First-principles data

Q: What does HSE06 give for Ge3SiC4 (Cm) (remark: doubtful: it includes the strain energy of another functional's geometry)?
A: The formation energy per atom is 0.71 eV per atom.

Q: What does r2SCAN give for the (0001) surface of Ru4Co (R-3m) (10.6 Å film)?
A: The electronic density of states near the Fermi level (within about 0.2 eV) is 1.236 states/eV per atom and the spin polarization ratio near the Fermi energy is 6.36 %.

Q: What does BEEF-vdW give for a neutral Si interstitial in SnSi6 (C2/m) (42-atom cell, Sn-rich) (remark: doubtful: it includes the strain energy of another functional's geometry)?
A: The E_form is 3.45 eV.

Q: What does r²SCAN+SOC give for the (010) facet of orthorhombic AgAu5Sc6 (Cmmm) (7.2 Å slab)?
A: The electronic density of states near the Fermi level (within about 0.2 eV) is 0.935 states/eV per atom.

Q: What does r2SCAN give for Te_Cl in trigonal InNa3Cl6 (site fraction 1/24)?
A: The net spin magnetisation per cell is 1 Bohr magnetons and the largest on-site spin moment is 0.566 Bohr magnetons.

Task: estimate the r2SCAN result for neutral V_Al (site 3 of 3) in monoclinic Al9Y2La (C2/m) (calculated in a cell of 36 atoms).
Answer: mean radial displacement of the defect's first coordination shell (positive outward) -0.099 Å and largest atomic shift in the host crystal 0.260 Å

Q: What does PBEsol give for tetragonal PbZrO4 (I4_1/a)?
A: The incompressibility is 171 GPa.

Task: estimate the PBEsol result for Sr_Ba in hexagonal GaZnBa (P6_3/mmc) (site fraction 1/8).
Answer: electronic density of states near the Fermi level (within about 0.4 eV) 0.846 states/eV per atom

Task: estimate the HSE06 result for chalcopyrite SnMgSb2.
Answer: a 6.559 Å, c lattice constant 12.88 Å, mass per unit volume 4.632 g/cc, average nearest-neighbor distance 2.822 Å and smallest interatomic separation 2.822 Å

Task: estimate the PBEsol result for the (100) facet of tetragonal ordered Rb0.5Li0.5Cl (P4/nmm) (9.4 Å slab).
Answer: VBM depth below vacuum 6.50 eV

Q: What does EAM (force field) give for tetragonal CuAg2Mg (I4/mmm) (remark: without LO-TO splitting)?
A: The highest phonon wavenumber at q = 0 (without LO–TO splitting) is 317 cm⁻¹.

Q: What does PBEsol+DMFT give for Ni_Zn in chalcopyrite SnZnAs2 (I-42d) (site fraction 1/8)?
A: The max. long-lived d moment (PM state) is 0.291 Bohr magnetons and the largest instantaneous d-electron local moment is 0.974 Bohr magnetons.